Simulation summary

We ran DFT (PBEsol) on monoclinic MgO₃Zn₂ in C2/m (-0.8% uniaxial strain along [100]) (remark: doubtful) and found that its harmonic average of the effective mass of holes over crystal directions is 1.236 m_e.
We ran DFT (PBEsol) on monoclinic AlGaSb₂ in Cm (+1.2% uniaxial strain along [100]) and found that its harmonic average of the effective mass of holes over crystal directions is 0.096 m_e, its E_strained − E_unstrained is 1.102 meV/atom and its uniaxial stress (tension positive) is 1.058 GPa.
When tetragonal BaO₆PbZr₂ in P4/mmm (-1.5% uniaxial strain along [110]) is calculated with revPBE (remark: doubtful), the harmonic average of the effective mass of holes over crystal directions is 1.633 m_e.
When rhombohedral S₅Se₃Sn₄ in R3m (+1.6% biaxial strain in the (0001) plane) is calculated with GLLB-SC (remark: doubtful), the harmonic average of the effective mass of holes over crystal directions is 0.735 m_e.